Task: estimate the r2SCAN+rVV10 result for hexagonal NaBC (space group P-6m2).
Answer: volume 9.4 Å³/atom